Computed values

When gaseous MoCp(CO)2(NO) (name: dicarbonyl(cyclopentadienyl)(nitrosyl)molybdenum) is calculated with binary-encounter-Bethe (BEB) theory on G0W0 levels//ωB97X-D3(BJ) (remark: not checked against measurements), the electron-impact TICS at 8 eV is 0.0471 Å², the electron-impact TICS at 10 eV is 0.931 Å², the electron-impact TICS at 12 eV is 2.38 Å², the electron-impact TICS at 15 eV is 4.58 Å², the electron-impact TICS at 20 eV is 9.83 Å² and the electron-impact TICS at 30 eV is 17.9 Å².
We ran binary-encounter-Bethe (BEB) theory on G0W0 levels//ωB97X-D3(BJ) on gaseous ZrCl(OEt) (name: chloro(ethoxo)zirconium) (remark: not checked against measurements; a ground state's spin is unsure) and found that its electron-impact TICS at 8 eV is 0.399 Å², its electron-impact TICS at 10 eV is 1.11 Å², its electron-impact TICS at 12 eV is 1.98 Å², its electron-impact TICS at 15 eV is 4.19 Å², its electron-impact TICS at 20 eV is 7.85 Å² and its electron-impact TICS at 30 eV is 12.6 Å².
We ran binary-encounter-Bethe (BEB) theory on G0W0 levels//ωB97X-D3(BJ) on gaseous BH2(NMe3) (name: dihydrido(trimethylamine)boron) (remark: not checked against measurements) and found that its electron-impact TICS at 8 eV is 0.723 Å², its electron-impact TICS at 10 eV is 1.26 Å², its electron-impact TICS at 12 eV is 1.80 Å², its electron-impact TICS at 15 eV is 3.05 Å², its electron-impact TICS at 20 eV is 6.16 Å² and its electron-impact TICS at 30 eV is 10.7 Å².
We ran binary-encounter-Bethe (BEB) theory on Hartree-Fock orbitals with an ωB97M-V threshold on gaseous Rh(NMe2)2 (name: bis(dimethylamido)rhodium) (remark: not checked against measurements; its ionization threshold is unsure) and found that its electron-impact TICS at 8 eV is 0.173 Å², its electron-impact TICS at 10 eV is 0.698 Å² and its electron-impact TICS at 12 eV is 1.54 Å².
When gaseous Si(NEtMe)(OMe)2 (name: (ethylmethylamido)dimethoxosilicon) is calculated with binary-encounter-Bethe (BEB) theory on G0W0 levels//ωB97X-D3(BJ) (remark: not checked against measurements), the electron-impact TICS at 8 eV is 0.0670 Å², the electron-impact TICS at 10 eV is 0.463 Å², the electron-impact TICS at 12 eV is 1.16 Å², the electron-impact TICS at 15 eV is 3.27 Å², the electron-impact TICS at 20 eV is 8.36 Å² and the electron-impact TICS at 30 eV is 16.1 Å².
When gaseous MoCp2Cl (name: chlorobis(cyclopentadienyl)molybdenum) is calculated with binary-encounter-Bethe (BEB) theory on G0W0 levels//ωB97X-D3(BJ) (remark: not checked against measurements), the electron-impact TICS at 8 eV is 0.680 Å², the electron-impact TICS at 10 eV is 1.86 Å², the electron-impact TICS at 12 eV is 4.32 Å², the electron-impact TICS at 15 eV is 8.62 Å², the electron-impact TICS at 20 eV is 16.0 Å² and the electron-impact TICS at 30 eV is 26.2 Å².
We ran binary-encounter-Bethe (BEB) theory on G0W0 levels//ωB97X-D3(BJ) on gaseous Si(NH2)3 (name: triamidosilicon) (remark: not checked against measurements) and found that its electron-impact TICS at 8 eV is 0.165 Å², its electron-impact TICS at 10 eV is 0.494 Å², its electron-impact TICS at 12 eV is 1.31 Å², its electron-impact TICS at 15 eV is 2.67 Å², its electron-impact TICS at 20 eV is 5.18 Å² and its electron-impact TICS at 30 eV is 8.76 Å².
We ran binary-encounter-Bethe (BEB) theory on G0W0 levels//ωB97X-D3(BJ) on gaseous AlH(PH3) (name: hydrido(phosphine)aluminium) (remark: not checked against measurements) and found that its electron-impact TICS at 8 eV is 0.277 Å², its electron-impact TICS at 10 eV is 1.29 Å², its electron-impact TICS at 12 eV is 2.46 Å², its electron-impact TICS at 15 eV is 4.05 Å², its electron-impact TICS at 20 eV is 6.59 Å² and its electron-impact TICS at 30 eV is 9.22 Å².